Simulation summary

The (001) surface of TaNb11 (Immm) (14.8 Å film) was studied in r2SCAN+SOC (remark: doubtful: it includes the strain energy of another functional's geometry), where its surface energy equals 2.43 J/m².

The (110) facet of SnGe2Te6 (#15) (8.7 Å thick) was studied in HSE06, where its computed band gap equals 0.00 eV.

Mg9AgIn2 (#123) was studied in r2SCAN+rVV10, where its density of states within about 0.4 eV of the Fermi level equals 0.383 states/eV per atom.

Within r2SCAN, the (100) facet of IrIn (#12) (17.4 Å thick) (remark: doubtful: the cells may differ in a second way, such as a distortion that only some of them made, so their differences needn't come from the stated change) is found to have a density of states within about 0.2 eV of the Fermi level of 0.690 states/eV per atom.

The (100) surface of TiIn3 (I4/mmm) (4.2 Å film) was studied in HSE06, where its work function equals 3.94 eV.

Within HSE06, Mg2CdZnTe4 (Cm) is found to have a computed widest gap near the Fermi level of 2.355 eV and a computed gap between filled and empty levels of 2.355 eV.

HfRe2S3Se2Te (Cm) was studied in vdW-DF2, where its mean electron mass equals 1.35 electron masses.

The (100) facet of BaMoFeP2 (#119) (3.9 Å thick) was studied in r2SCAN, where its net moment equals 0.60 μB per atom.

Within vdW-DF-cx, the (010) surface of Hf3NbCN2 (Imm2) (11.3 Å film) (remark: doubtful: it includes the strain energy of another functional's geometry) is found to have a surface energy of 1.93 J/m².

Within r2SCAN, the (100) facet of Pt4Cu3Sn (#139) (4.0 Å thick) is found to have a density of states within about 0.2 eV of the Fermi level of 0.531 states/eV per atom.

Within HSE06, the (010) facet of BaBi2O6 (#70) (4.0 Å thick) is found to have an ionization potential of 7.78 eV.

Within MACE-MPA-0 (machine-learned potential), MnAlSi (#129) is found to have a bulk modulus of 119 GPa.

Within LDA, ZrTaSe2Te2 (#164) is found to have an energy of formation of -0.84 eV per atom.

Within r2SCAN, MnNi3Sn8 (#89) is found to have a volume of 19.4 Å³ per atom.

Within r2SCAN, a (100) film of YInGaN3 (about 11 Å thick (on the ordered crystal's own axes), with As for the outermost N) is found to have a density of states within about 0.2 eV of the Fermi level of 0.074 states/eV per atom.

Within r2SCAN, N substituting for O in FrNbOBr4 (C2) (1 in 5) is found to have a computed widest gap near the Fermi level of 1.520 eV and a computed gap between filled and empty levels of 0.536 eV.